With r2SCAN + Landauer transport, we obtain for H-decorated Σ11 (113)[1-10] STGB of FCC Cu (at interstitial sites, 4.72 atoms nm⁻² of solute) (remark: this method missed its lab check on pure metals' clean boundaries) a segregation-induced change in GB specific resistance of 0.0998 fΩ m², an area-specific resistance of 0.165 fΩ m², a mean electron reflection probability of 15.7 % and a Landauer conductance per unit cross-sectional area of 0.9558 ×10¹⁵ S/m².

With LAK + Landauer transport, we obtain for O interstitial at the asymmetric Σ75 (3 -4 0)/(2 -11 10) grain boundary in bcc Mo (52.2°) (site no. 119 of 142 in order of increasing energy from a machine-learning potential, 0.67 solutes per nm²) (remark: the same calculation in r2SCAN missed its lab check on pure metals' clean boundaries) a segregation-induced change in GB specific resistance of 0.030 fΩ m², an area-specific resistance of 1.03 fΩ m², an average electron reflection coefficient, incident from the (3 -4 0) grain of 54.3 %, an average electron reflection coefficient, incident from the (2 -11 10) grain of 53.5 % and a Landauer conductance per unit cross-sectional area of 0.5238 ×10¹⁵ S/m².